First-principles data

With r²SCAN+D3(BJ), we obtain for a substitutional barium impurity at the calcium site in Cu₃Ca₂O₅ (No. 65) (substituted fraction x = 1/8) an energy of substitution of 1.2 eV.
With DFT-PBEsol, we obtain for C substituting for N (next to 3 In, 1 Sc and 2 Y) in YScInN3 (P2/m) (1 in 12) an energy of substitution of 3.5 eV.
Calculations on a substitutional tantalum impurity at the vanadium site (9-fold site) in V₃SrO₇ (No. 59) (substituted fraction x = 1/12) with hybrid DFT (HSE06) (remark: doubtful: it includes the strain energy of another functional's geometry) yield an energy of substitution of 0.9 eV.
With DFT (LDA), we obtain for a substitutional nickel impurity at the hafnium site in rock salt HfC (No. 225) (substituted fraction x = 1/16) (remark: doubtful: it includes the strain energy of another functional's geometry) an energy of substitution of 6.1 eV.
With PET-OMat-S (machine-learned potential), we obtain for Al substituting for Ni in Ni2PTe2 (P63/mmc) (1 in 12) (remark: doubtful: it includes the strain energy of another functional's geometry) an energy of substitution of -0.2 eV.
With DFT (r2SCAN), we obtain for a substitutional arsenic impurity at the tellurium site (next to 3 Cd and 1 Mg) in Cd₃Mg₃S₄Te₂ (No. 156) (substituted fraction x = 1/8) an energy of substitution of 1.1 eV.
With PET-OMat-S (machine-learned potential), we obtain for Y substituting for Ta in wolframite-type GaTaO4 (P2/c) (1 in 4) an energy of substitution of 3.5 eV.
With GAM, we obtain for a substitutional phosphorus impurity at the selenium site (site 1 of 3) in ZnHg₅S₃Se₃ (No. 156) (substituted fraction x = 1/9) an energy of substitution of 1.5 eV.
With DFT-PBEsol, we obtain for a substitutional iridium impurity at the ruthenium site in RuCaSr₂O₆ (No. 14) (substituted fraction x = 1/4) (remark: doubtful) an energy of substitution of 0.4 eV.
Calculations on Sb substituting for N (site 5 of 5) in In4GaN5 (R3m) (1 in 15) with DFT (LDA) (remark: doubtful: it includes the strain energy of another functional's geometry) yield an energy of substitution of 4.0 eV.
Calculations on a substitutional selenium impurity at the arsenic site (next to 4 In) in AlIn₃As₂Sb₂ (No. 25) (substituted fraction x = 1/8) with DFT (LDA) (remark: doubtful: it includes the strain energy of another functional's geometry) yield an energy of substitution of 0.0 eV.
Calculations on a substitutional tellurium impurity at the antimony site in ordered GaP₀.₇₅Sb₀.₂₅ (No. 1) (substituted fraction x = 1/4) with r²SCAN+D3(BJ) yield an energy of substitution of 0.6 eV.
Calculations on Zr substituting for Al in chalcopyrite AgAlSe2 (I-42d) (1 in 10) with SevenNet-l3i5 (machine-learned potential) yield an energy of substitution of -0.2 eV.
With BEEF-vdW, we obtain for a substitutional phosphorus impurity at the oxygen site (next to 4 Ta) in Ta₆Mg₃O₁₁ (No. 164) (substituted fraction x = 1/22) (remark: doubtful: it includes the strain energy of another functional's geometry) an energy of substitution of 6.0 eV.
With PET-OMAD-S+D3(BJ) (machine-learned potential), we obtain for a substitutional cadmium impurity at the indium site (site 1 of 5) in Ga₃In₅Te₂Se₆ (No. 1) (substituted fraction x = 1/10) an energy of substitution of 0.4 eV.
Calculations on Zr substituting for Hf in CuBiHfS4 (Imma) (1 in 4) with r²SCAN+D3(BJ)-ATM yield an energy of substitution of -0.1 eV.
With PET-OMat-S (machine-learned potential), we obtain for a substitutional lanthanum impurity at the strontium site in RuTiSr₂O₆ (No. 225) (substituted fraction x = 1/8) an energy of substitution of -1.7 eV.
With DFT-PBEsol, we obtain for Co substituting for Ag (site 1 of 3) in Y3Ag4InS8 (C2/m) (1 in 8) (remark: doubtful) an energy of substitution of 1.7 eV.
Calculations on a substitutional germanium impurity at the silicon site (4-fold site) in NiZr₂Si₂ (No. 12) (substituted fraction x = 1/12) with DFT (r2SCAN) yield an energy of substitution of 0.4 eV.
With DFT (LDA), we obtain for Sb substituting for As (site 3 of 5) in Al2B4PAs5 (Cm) (1 in 15) (remark: doubtful: it includes the strain energy of another functional's geometry) an energy of substitution of 0.9 eV.
With r²SCAN+rVV10, we obtain for a substitutional phosphorus impurity at the nitrogen site (next to 4 Al) in ordered Sc₀.₄Al₀.₆N (No. 44) (substituted fraction x = 1/25) (remark: doubtful: it includes the strain energy of another functional's geometry) an energy of substitution of 3.0 eV.
Calculations on Ta substituting for Hf (14-fold site) in Hf4O (C2/c) (1 in 24) with PET-MAD-S 1.6 (machine-learned potential) yield an energy of substitution of 0.7 eV.
Calculations on a substitutional antimony impurity at the sulfur site (next to 4 Cd) in ordered Cd₀.₇₅Hg₀.₂₅S (No. 115) (substituted fraction x = 1/16) with DFT (LDA) (remark: doubtful: it includes the strain energy of another functional's geometry) yield an energy of substitution of 2.5 eV.
With DFT-PBEsol, we obtain for Mo substituting for W (site 3 of 3) in W5Al2C3 (R-3m) (1 in 20) (remark: doubtful: the cells may differ in a second way, such as a distortion that only some of them made, so their differences needn't come from the stated change) an energy of substitution of -0.7 eV.